First-principles data

When CrVAl (space group I4mm) is calculated with RPA@PBEsol (remark: doubtful: it includes the strain energy of another functional's geometry), the ΔE_f is -0.17 eV per atom.

When Li3NbO8 (space group I-42m) is calculated with r2SCAN, the ΔE_f is -1.48 eV per atom.